Computed values

formula	symmetry	system	method	remark	result
bcc Mo Σ7(321)[-111] symmetric tilt GB with Sn solute	-	substituting for Mo, 5.38 solute atoms per nm²	PBEsol + Landauer transport	the same calculation in r2SCAN missed its lab check on pure metals' clean boundaries; the solute changed the boundary's structure; may not be converged	solute contribution to the specific grain boundary resistance 0.324 fΩ m²; specific resistance 1.06 fΩ m²; average electron reflection coefficient 56.7 %; Landauer conductance per unit cross-sectional area 0.5336 ×10¹⁵ S/m²
amorphous InGaZnO4	-	Ga atom (bonded to 4 O; 2.45 Å from the defect) at interstitial H (charge +1; as a hydroxyl; nearest metals Ga at 2.5 Å, Ga at 2.5 Å, In at 2.8 Å, In at 2.8 Å and Ga at 3.2 Å)	HSE06 on r2SCAN geometries	such values missed their lab check; a learned potential made the glass; includes a lasting rearrangement of the glass	nuclear quadrupole coupling constant C_Q of ⁷¹Ga -26.2 MHz
gallium zinc oxide (amorphous, 1 Ga per 2 Zn)	-	O atom (bonded to 1 Ga and 3 Zn; 2.45 Å from the defect) at interstitial H (charge -1; as H on metal; nearest metals Zn at 1.7 Å, Zn at 1.7 Å, Zn at 2.6 Å, Ga at 2.7 Å and Zn at 2.7 Å)	HSE06 on r2SCAN geometries	such values missed their lab check; a learned potential made the glass; usually not the lowest form at this charge	¹⁷O C_Q -4.21 MHz
orthorhombic IrSi	Pnma	vanadium diffusing by the vacancy mechanism, on Ir's site, paired with a vacancy of Ir, axes b < a < c	RPBE on r2SCAN geometries	not checked against measurements; an upper bound; activation energies built on it missed their lab check	migration barrier within the (011) plane 2.88 eV; E_m (3D), upper bound 2.88 eV; highest transition-state energy among the impurity hops, referenced to the ground-state impurity–vacancy complex 2.69 eV
cubic W	Im-3m	interstitial W at the 1/2⟨111⟩ 71° mixed dislocation, Burgers vector 1/2⟨111⟩, line along ⟨111⟩, glide plane (110), one defect per 8.2 Å of line	r2SCAN on PBEsol geometries	this method missed its lab check; may not be converged with the cell's size	binding energy to the dislocation (positive = attractive) 9.75 eV
reaction Ni(iPr-amd)* → Ni(CH3CH(CH3)NC(CH3)NC(CH3)CH3)* + H* on Al-terminated Ni2Al3(10-11)	-	iPr-amd: N,N'-diisopropylacetamidinate	rev-vdW-DF2	this method missed its lab check; the barrier may be too low, as DFT didn't follow the whole path	barrier height from the adsorbed reactant to the transition state 1.61 eV
wurtzite GaN	-	F-Mg pair (F_i–Mg_Ga), charge -1, spin 1/2, about Cs symmetry, nucleus: F with 1 Mg at 1.85 Å, part of the defect, 2.18 Å from the atom with the most spin	PBEsol on HSE06 geometries	in a test radical the isotropic part was over 25% off the all-electron value	Fermi contact hyperfine constant for ¹⁹F 194 MHz; anisotropic ¹⁹F hyperfine constant b (A∥ = a + 2b) 179 MHz
a-SiO2 with a free-OH surface coverage of 1.4 groups/nm²	-	etch step (*O)2Si(OH)2 + H2O(g) → (*O)Si(OH)3 + *OH (H2O breaking the Si-O back bond; once the site has reacted with 1 H2O), at the Si that starts bonded to O at 1.61, O at 1.63, O at 1.63 and O at 1.64 Å, whose 1.61 Å bond breaks, 1.45 nm² cell	HSE06-D3(BJ)//r2SCAN+rVV10	r2SCAN+rVV10 missed its lab check on barriers; one patch of a glass that a learned potential made; one site of one small amorphous model; the surface is metastable, as it has a lower form	energy barrier from the adsorbed reactants to the transition state 1.68 eV; transition state energy E_TS referenced to the free reactants 0.99 eV; reverse activation barrier 1.36 eV
polar o-ZrO2 with 6.25% of the cations replaced by Lu and 1.56% of the O sites left vacant as compensation	-	(111) film at 0% biaxial strain, one quasi-random Zr30Lu2O63 cell, lowest unconstrained path found for polarization reversal in 32 formula units	GGA-PBEsol	not checked against measurements	polarization reversal barrier 27.9 meV per formula unit
aqueous [Bi(C2H5O7P2)(H2O)4] complex	-	roughly pentagonal bipyramidal, singlet, ligand bound by 1 alcohol O and 2 phosphoryl O, protonated at phosphoryl O ×2; ligand, in any protonation state: 1-hydroxyethane-1,1-diphosphonate	ωB97M-V/SMD//B3LYP-D4 with no outer waters	-	partial charge on Bi from IAO population analysis 1.76 e; IAO group charge of 1-hydroxyethane-1,1-bisphosphonate -2.11 e; mean IAO partial charge on the H₂O ligands 0.09 e; most positive IAO partial charge among the hydrogen atoms 0.434 e
β-Si3N4	P63/m	Ti-B pair (Ti_Si–B_Si), charge 0, spin 1/2, about Cs symmetry	PBEsol on HSE06 geometries	-	integrated spin density summed over all B sites -0.01 electrons; integrated spin density summed over all N sites 1.00 electrons; integrated spin density summed over all Si sites 0.01 electrons; integrated spin density summed over all Ti sites -0.01 electrons
dissociation of adsorbed CH3N(CH3)CH2CH2N into adsorbed CH3N(CH2)CH2CH2N and H on the Co/Si-terminated CoSi2(110) surface	-	-	harmonic transition-state theory on rev-vdW-DF2	this method missed its lab check on barriers	log10 of the rate constant of the forward reaction in s⁻¹ at 200 °C 4.5; log10 of the rate constant of the forward reaction in s⁻¹ at 300 °C 6.1; log10 of the rate constant of the forward reaction in s⁻¹ at 400 °C 7.3; log10 of the reverse rate coefficient in s⁻¹ per surface site at 300 °C, for unit coverages of the reacting species 6.7
polar Pca2_1 Hf0.5Zr0.5O2(001) slab between the N faces of two TiN(111) electrodes shorted together	-	8 cation planes thick, ordered alloy, rock-salt TiN strained to fit the film, abrupt single-domain model, polarization counted from cubic fluorite, with 1/2 O removed for each outermost cation at its top interface, polarized away from the top interface	PBEsol with a finer k-mesh on r2SCAN+rVV10 geometries	not checked against measurements; an electrode reconstructed in the reference capacitor; includes any change in the interface's reconstruction	energy relative to the stoichiometric interface (O2 reference at 0 K, uncorrected) 1.58 eV per O removed
a-InGaZnO (In:Ga:Zn = 1:1:4)	-	O atom (bonded to 1 Ga and 3 Zn; to 2 Ga and 2 Zn without the defect; 2.33 Å from the defect) at an O vacancy (charge +2; the missing O was bonded to 4 Zn; nearest metals Zn at 1.9 Å, Zn at 2.0 Å, Zn at 2.2 Å, Zn at 2.5 Å and Zn at 3.4 Å)	LAK on r2SCAN geometries	such values missed their lab check; a learned potential made the glass; includes a lasting rearrangement of the glass	¹⁷O C_Q -3.83 MHz
the aqueous cleavage of the Ti-N bond of TiF3-NH2 (a cluster model of the oxidised surface of a nitride of Ti) by water	-	3 further explicit waters, in pure water, hydrolysis	ωB97M-V/C-PCM//B3LYP-D4	this method missed its lab check; the metal has fewer neighbors than in many solids, so may react far more easily than its film; the metal may hold too few waters; ωB97M-V's barriers on metals are below measured ones	maximum Gibbs energy rise from the reactants or any minimum to a later transition state at 25 °C 48.8 kJ/mol; log10 k (Eyring, per bond, k in s⁻¹, 25 °C, pure water) 4.2
amorphous GeSe	-	one Ar atom, at one cell's bottleneck, centred 2.47 Å from the nearest atom of the undisturbed glass, closest contact Ar to Se 3.08 Å	r2SCAN+rVV10	not checked against measurements; a learned potential made the glass; bonds of the glass change; what the saddle joins is unconfirmed; the barrier is only a lower bound for its path; a lower path may be missing	E_a for permeation (highest transition state on the easiest route through the glass vs. the free gas) 1.82 eV; bottleneck energy of the easiest diffusion path through the glass, relative to the most stable site 1.53 eV; ZPE correction to the activation energy of permeation 0.02 eV
SiMe3(NMe2) adsorbed on hydroxylated MgO(111), with 13.1 bridging OH per nm²	-	coverage 1.09 per nm², intact	r2SCAN+rVV10	-	net QTAIM charge of the adsorbate 0.01 e; adsorption-induced vacuum level shift -0.04 eV
a-InGaZnO (In:Ga:Zn = 1:3:2)	-	In atom (bonded to 6 O; 3.98 Å from the defect) at interstitial H (charge -1; as H on metal; nearest metals Zn at 1.7 Å, Zn at 1.7 Å, Ga at 2.6 Å, Ga at 3.0 Å and Zn at 3.6 Å)	HSE06 on r2SCAN geometries	such values missed their lab check, which had only other elements; a learned potential made the glass; usually not the lowest form at this charge	C_Q(¹¹⁵In) 284 MHz
a-InGaZnO (In:Ga:Zn = 5:1:6)	-	O atom (bonded to 1 Ga and 2 Zn at 1.84 to 1.98 Å), defect-free, quenched sample 6	HSE06 on r2SCAN geometries	such values missed their lab check; a learned potential made the glass	¹⁷O C_Q 5.29 MHz
isolated Ta(ads) on biaxially strained Al(111) (ε = −1.5%, compressive)	-	-	r2SCAN+rVV10	not checked against measurements	adatom migration barrier for hopping in the most favourable direction 0.149 eV
initially bare ZrN(100), after adsorbing 9.5 Br per nm²	-	removal of one surface atom as ZrBr(g), 0.84 nm² cell	RPBE//r2SCAN+rVV10	not checked against measurements; an upper bound	ΔE_rem (minimum over sites found, any ligands supplied by the surface) 5.57 eV
the reaction Si2H6* + Cl* → SiH3SiH2* + HCl* on Ru/Si-terminated CsCl-type RuSi(110) precovered with 7.2 Cl per nm²	-	0.97 nm² cell	rev-vdW-DF2	this method missed its lab check on clean surfaces' barriers; the barrier may be far too high, as the path may not begin at the reactant's lowest pose; the layer rearranges into a higher form than its reference, and a lower one may exist; it binds differently on the clean surface	change in apparent activation energy relative to the clean surface, both measured from the gas phase 2.08 eV
hydroxylated hexagonal La2O3(0001) surface at a coverage of 10.0 OH nm⁻²	-	surface O atom (bonded to H and 2 La, and to Zr of the adsorbate; level with the adsorbate-free surface's top heavy atom) beside the adsorbed product of the step O-Zr(NMe2)3* + H2O → O-Zr(NMe2)2(OH)* + HNMe2 (earlier: Zr(NMe2)4 binds at O-H and loses NMe2 as HNMe2), coverage 0.83 per nm²	PBEsol ΔSCF on r2SCAN+rVV10 geometries	its lab check passed, but had no case like this; one of several forms of this termination; the surface is metastable, as it has a lower form; the substrate's O line converged slowly; the product may have lower forms; a little less sure, as it converged slowly	binding energy offset of the oxygen 1s photoemission peak from the substrate's own peak 2.37 eV
bare monoclinic HfO2(-111)	-	reaction MoCl5 → MoCl4* + Cl* (dissociative adsorption), 1.31 nm² cell	r2SCAN+rVV10	this method missed its lab check on barriers; the product has a lower form	barrier for the reverse reaction 0.55 eV